Task: estimate the PBEsol result for B1 cadmium monosulfide.
Answer: longitudinal speed of sound in a polycrystal 4.712 km/s, transverse speed of sound in a polycrystal 2.501 km/s and elastic Debye temperature 307.6 K
When CdS (P63mc) is measured, the longitudinal speed of sound is 4.5 km/s (single crystal, 300 K, piezoelectrically active mode). When CdS (wurtzite, P63mc) is measured, the transverse speed of sound is 1.84 km/s and the Debye temperature is 215 K (calorimetric, low-temperature limit).

Task: estimate the PET-OMat-S (machine-learned potential) result for TaIr (space group P4/mmm).
Answer: energy of formation -0.59 eV/atom

Q: What does r2SCAN give for Mo2Cr2CN3 (space group P-6m2) (P-6m2 atomic arrangement with 15% mixed pairs) (remark: doubtful: it includes the strain energy of another functional's geometry)?
A: The energy of formation is -0.39 eV/atom.

Q: What does PBEsol give for Sr2RuSnO6 (space group I4/m) (pressurized to 10 GPa)?
A: The density of states within about 0.2 eV of the Fermi level is 0.491 states/eV per atom, the spin polarisation near the Fermi level is -99.29 % and the largest spin moment on one atom is 1.026 μB.

Task: estimate the r2SCAN result for Ba2HfNbO6 (space group P4/mmm).
Answer: density of states at the Fermi level 0.259 states/eV per atom

Task: estimate the PBEsol result for Ag2CuSn (space group P21/m) (-0.5% uniaxial strain along [001]).
Answer: longest distance from Cu to its first shell of neighbours 3.010 Å and mean transverse strain 0.227 %

Q: What does PBEsol give for SnSi7C4Ge4 (space group P3m1)?
A: The density of states within about 0.4 eV of the Fermi level is 0.280 states/eV per atom.

Q: What does PBE give for a freestanding sheet of Sn3ICl5?
A: The calculated band gap is 2.31 eV.